| formula | case | theory | remark | d_Cl-Zr (new bond, product) [Å] |
|---|---|---|---|---|
| fluorinated monoclinic ZrO2(-111), with 18.0 F per nm² | ligand transfer F* + CCl4 → Cl* + CFCl3, which hands Cl to a top Zr atom (originally bonded to 5 F and 3 O), 1.33 nm² cell | r2SCAN+rVV10 | other bonds change too; the product has a lower form; the starting site has a lower form; the surface is metastable, as it has a lower form | 2.60 |